When a neutral Sb(Cu) center in InCu4Sb (F-43m) (24 atoms per supercell) is calculated with DFT (r2SCAN), the average outward breathing displacement of the defect's nearest neighbours is 0.088 Å and the maximum host-atom displacement Δr_max is 0.238 Å.
We ran DFT-PBEsol on Co3Ta (I4/mmm) and found that its lattice parameter a is 3.600 Å and its cell length c is 7.263 Å.